Formula  Case  Functional  Remark  Result
a-In-Zn-O (cation ratio In:Zn = 1:3)  Zn atom (neighbours O at 1.83, 1.85 and 1.88 Å; nearest metal Zn at 2.79 Å; 2.27 Å from the defect) at an O vacancy (charge +2; the missing O was bonded to 2 In and 2 Zn; nearest metals Zn at 2.3 Å, Zn at 2.4 Å, In at 2.5 Å, In at 2.6 Å and Zn at 2.9 Å)  r2SCAN ΔSCF  not checked against measurements; a learned potential made the glass; without the cell's charged background, about 0.2 eV higher per unit of positive charge  Zn 2p BE shift vs. mean Zn BE of the defect-free film 0.78 eV
dimerized Si(100) (2×1) with a monolayer of Cl, one on each dimer atom  N atom (in C6H18AlN3; bonded to 2 C and Al, and to Si of the surface) of reacted Al(NMe2)3 (turned into C6H18AlClN3 (with Cl from the slab, on Si)), surface coverage 0.85 nm⁻²  r2SCAN ΔSCF on r2SCAN+rVV10 geometries  its lab check passed, but had no case like this; other products may be lower  N 1s binding energy (referenced to the vacuum level of the adsorbate-free surface, calibrated to one measured line) 404.57 eV
aqueous conversion of [Ce(SO4)(H2O)7]²⁺ (tricapped trigonal prismatic, singlet, ligand bound by 2 sulfuryl O) to [Ce(SO4)(H2O)7]²⁺ (square antiprismatic, singlet, ligand bound by 1 sulfuryl O)  ligand, in any protonation state: sulfate  PBE0-D3(BJ)/SMD//B3LYP-D4 with no outer waters  not checked against measurements  standard Gibbs energy change at 25 °C -6.5 kJ/mol
clean W(110)  surface W atom (bonded to 10 W, and to Cl of the adsorbate; level with the adsorbate-free surface's top heavy atom; one of 4 alike) beside intact adsorbed Si2Cl6, surface coverage 0.88 nm⁻²  PBEsol ΔSCF on r2SCAN+rVV10 geometries  its lab check passed, but had no case like this; at best metastable, as a reacted form is lower  W 4f7/2 BE (vs. EF, one-point calibration to experiment) 31.24 eV; EB(W 4f7/2) − EB(substrate W 4f7/2) -0.15 eV
H diffusion in the Cu bulk  -  DFT-PBEsol  the same calculation in r2SCAN missed its lab check  energy of substitutional H relative to the lowest-energy H configuration there 1.08 eV; ΔE(H_i) relative to the most stable H state there 0.00 eV
CH3CH2OH* → CH3CHOH* + H* on Rh(111) precovered with 3.0 CH2CHCH2/nm²  supercell area of 1.01 nm²  rev-vdW-DF2  this method missed its lab check on clean surfaces' barriers  Ea from the adsorbed reactant 0.71 eV; reverse activation energy relative to the separately adsorbed products 0.54 eV
Mo vacancy (V_Mo) close to the interface between amorphous SiO2 and the underlying monolayer MoS2  3.1 Å deep in single-layer MoS2 (interface 1), S-coordinated site, CN = 6  HSE06+D3(BJ)  one site in one model; the carrier is trapped on other atoms nearby; a broken-symmetry spin state  net spin magnetic moment in charge state -1 1 Bohr magnetons; closest S–S distance across the vacancy at charge -1 2.02 Å; Hirshfeld spin moment of the Mo atom carrying the most spin, charge state -1 0.67 Bohr magnetons
bixbyite indium oxide  Cu interstitial defect (Cu_i)  hybrid DFT (HSE06)  a lower state may be missing; less sure for a partly filled d or f shell; a charge may not be stable; the host's gap may be too narrow; this method missed its lab check  trap level Et − Ev (+3/+2) 0.05 eV